First-principles data

With DFT (r2SCAN), we obtain for Si substituting for Rh at the Σ3 (111)[1-10] symmetric tilt grain boundary in CsCl-type RhAl (one solute atom per 0.61 nm²) (remark: not checked against measurements; the solute relaxes over 1 Å off that site) a minimum segregation energy over all sites, relative to a substitutional site in bulk RhAl (negative if bound) of -2.27 eV.